Calculated properties

| Compound | System | Method | Remark | Result |
|---|---|---|---|---|
| amorphous In-Zn oxide (In:Zn = 1:3) | O atom (bonded to 3 In and 1 Zn; 2.93 Å from the defect) at an O vacancy holding one H (charge +1; as H on metal; the missing O was bonded to 2 In and 2 Zn; nearest metals In at 2.1 Å, Zn at 2.2 Å, In at 2.5 Å, Zn at 2.7 Å and Zn at 2.7 Å) | LAK on r2SCAN geometries | such values missed their lab check; a learned potential made the glass | C_Q(¹⁷O) 3.60 MHz |
| low-density a-InGaZnO4 (ρ = 5.24 g/cm³) | O atom (bonded to 1 In, 1 Ga and 1 Zn; 2.96 Å from the defect) at an O vacancy holding one H (charge -1; as H on metal; the missing O was bonded to 1 In and 2 Zn; nearest metals Zn at 1.9 Å, In at 2.4 Å, Zn at 2.8 Å, Ga at 3.2 Å and Ga at 3.4 Å) | LAK on r2SCAN geometries | such values missed their lab check; a learned potential made the glass; metals trap two of the electrons, and in HSE06 such forms are almost never as stable as charge +1 | C_Q(¹⁷O) 4.02 MHz |
| a-In–Ga–Zn–O with cation ratio In:Ga:Zn = 1:3:6 | O atom (bonded to 3 Zn at 1.86 to 1.92 Å) (the higher in coupling of 2 such), sample 1, generated by quenching, no defect introduced | r2SCAN | such values missed their lab check; a learned potential made the glass | C_Q(¹⁷O) 4.51 MHz; EFG asymmetry parameter η 0.53 |
| a-In–Ga–Zn–O with cation ratio In:Ga:Zn = 10:1:1 | O atom (bonded to 4 In; 2.68 Å from the defect) at an O vacancy holding one H (charge -1; as H on metal; the missing O was bonded to 4 In; nearest metals In at 1.7 Å, In at 1.9 Å, In at 2.2 Å, In at 3.1 Å and In at 3.7 Å) | HSE06 on r2SCAN geometries | such values missed their lab check; a learned potential made the glass; it may ionize in a larger cell; metals trap two of the electrons, and in HSE06 such forms are almost never as stable as charge +1 | C_Q(¹⁷O) 1.54 MHz |
| amorphous Ga-Zn-O with Ga:Zn = 5:1 | O atom (bonded to 1 Ga and 2 Zn; 3.15 Å from the defect) at an O vacancy holding two H (charge +2; as one H on metal and a hydroxyl; the missing O was bonded to 3 Ga; nearest metals Ga at 1.8 Å, Ga at 1.9 Å, Ga at 2.2 Å, Ga at 3.4 Å and Ga at 3.7 Å) | LAK on r2SCAN geometries | such values missed their lab check; a learned potential made the glass | C_Q(¹⁷O) 4.43 MHz |
| amorphous In-Ga oxide (In:Ga = 1:5) | O atom (bonded to 2 In and 1 Ga; 2.77 Å from the defect) at an O vacancy holding two H (charge 0; as two H on metals; the missing O was bonded to 1 In and 3 Ga; nearest metals Ga at 2.1 Å, Ga at 2.1 Å, In at 2.3 Å, Ga at 2.8 Å and In at 3.5 Å) | r2SCAN | such values missed their lab check; a learned potential made the glass | C_Q(¹⁷O) 4.91 MHz; EFG asymmetry parameter η 0.50 |
| a-In–Ga–Zn–O with cation ratio In:Ga:Zn = 3:1:2 | O atom (bonded to 3 In and 1 Zn; 3.17 Å from the defect) at an O vacancy (charge 0; the missing O was bonded to 2 In and 1 Ga; nearest metals In at 1.7 Å, In at 2.3 Å, Ga at 2.4 Å, Ga at 3.1 Å and Zn at 3.5 Å) | LAK on r2SCAN geometries | such values missed their lab check; a learned potential made the glass; it may ionize in a larger cell | C_Q(¹⁷O) 3.08 MHz |
| a-In–Ga–Zn–O with cation ratio In:Ga:Zn = 4:1:1 | O atom (bonded to 2 In and 1 Zn; 3.97 Å from the defect) at interstitial H (charge -1; as H on metal; nearest metals In at 1.8 Å, Zn at 2.1 Å, In at 2.6 Å, Zn at 2.8 Å and In at 3.0 Å) | LAK on r2SCAN geometries | such values missed their lab check; a learned potential made the glass; usually not the lowest form at this charge | C_Q(¹⁷O) 5.00 MHz |